Computed values

According to GGA-PBEsol, tetragonal Al₅PSb₄ in I4̄, no. 82 (+2.4% biaxial strain in the (001) plane) has a lowest zone-centre optic mode frequency (negative when imaginary) of 80.72 cm⁻¹, an orientation-averaged phonon thermal conductivity at 300 K of 22.98 W/(m K), an in-plane (⊥ c) lattice thermal conductivity at 300 K of 23.48 W/(m K), a c-axis lattice thermal conductivity at 300 K of 21.97 W/(m K) and a mean phonon thermal conductivity κph at 300 K, excluding phonon-isotope scattering of 23.35 W/(m K).
At the r²SCAN level, MgSbTe2Br in C2/m (on the lattice of MgSbSe2Br) shows a lowest zone-centre optic mode frequency (negative when imaginary) of 41.55 cm⁻¹.
At the r²SCAN level, cubic PdLaSb in F4̄3m, no. 216 (on the lattice of ErPdSb) shows a lowest zone-centre optic mode frequency (negative when imaginary) of 144.3 cm⁻¹.
At the HSE level, orthorhombic Zn₄HgS₃Te₂ in Imm2, no. 44 shows a lowest zone-centre optic mode frequency (negative when imaginary) of 25.66 cm⁻¹.
According to GGA-PBEsol, La6SbAs3Se2 in C2 (on the lattice of Y6SbAs3Se2) has a lowest zone-centre optic mode frequency (negative when imaginary) of 72.21 cm⁻¹.
According to r²SCAN, tetragonal Ag₄NaBr₅ in I4/mmm, no. 139 (-1.6% biaxial strain in the (001) plane) has a lowest zone-centre optic mode frequency (negative when imaginary) of 21.45 cm⁻¹.
At the PET-OMAD-S+D3(BJ) (machine-learned potential) level, Li2InAlSe4 in I-4 shows a lowest zone-centre optic mode frequency (negative when imaginary) of 60.45 cm⁻¹.
According to HSE06+D3(BJ), trigonal SnHf₂SSe₅ in P3m1, no. 156 (+2.4% uniaxial strain along [11-20]) has a lowest zone-centre optic mode frequency (negative when imaginary) of 21.92 cm⁻¹.
At the SOGGA level, PtSn in P63/mmc (on the lattice of TiSn) (remark: doubtful: it relaxed to a cell whose proportions differ from the given one's by over 8%) shows a lowest zone-centre optic mode frequency (negative when imaginary) of 53.17 cm⁻¹.
According to HSE, YNiHgGe2 in I-4m2 has a lowest zone-centre optic mode frequency (negative when imaginary) of 33.33 cm⁻¹.
According to MACE-MPA-0 (machine-learned potential), LaThN2I in P21/m (at 1 GPa) has a lowest zone-centre optic mode frequency (negative when imaginary) of 39.11 cm⁻¹.
According to r²SCAN, Na2Pd3O4 in Immm (+1% uniaxial strain along [001]) has a lowest zone-centre optic mode frequency (negative when imaginary) of 75.77 cm⁻¹.
At the GGA-PBEsol level, rhombohedral Ga₂MgSr in R3m, no. 160 shows a lowest zone-centre optic mode frequency (negative when imaginary) of 78.53 cm⁻¹.
According to MACE-MPA-0 (machine-learned potential), rhombohedral HfIn₂CdO₆ in R3, no. 146 has a lowest zone-centre optic mode frequency (negative when imaginary) of 97.50 cm⁻¹.
At the r²SCAN level, monoclinic Cd₄BeSe₂Te₃ in Cm, no. 8 shows a lowest zone-centre optic mode frequency (negative when imaginary) of 30.85 cm⁻¹.
At the r²SCAN level, trigonal InZn₃LaCa in P3m1, no. 156 shows a lowest zone-centre optic mode frequency (negative when imaginary) of 55.63 cm⁻¹.